NiAs-type PtSb in P6₃/mmc, no. 194, -2% biaxial strain in the (0001) plane / r²SCAN / average DOS within approximately ±0.2 eV of the Fermi level: 0.433 states/eV per atom / avg. Fermi velocity vF: 7.275 10⁵ m/s / mean in-plane normal stress in the tension-positive convention: -3.660 GPa
IrTi in Pm-3m / LDA (VWN) / average DOS within approximately ±0.2 eV of the Fermi level: 1.728 states/eV per atom
NiCuAl2 in R3m / GGA-PBE / average DOS within approximately ±0.2 eV of the Fermi level: 0.467 states/eV per atom / avg. Fermi velocity vF: 5.170 10⁵ m/s / intraband plasma frequency ωp (isotropic average): 5.882 eV / basal-plane Drude plasma energy ħω_p: 5.608 eV / Drude plasma frequency for light polarized along c: 6.394 eV / ρ0λ averaged over transport directions: 10.04 10⁻¹⁶ Ω m²
MoCoGe in P-62m, on the lattice of TiCoGe / GGA-PBE / average DOS within approximately ±0.2 eV of the Fermi level: 0.891 states/eV per atom / spin polarization around the Fermi energy: -15.61 % / largest on-site spin moment: 0.914 μ_B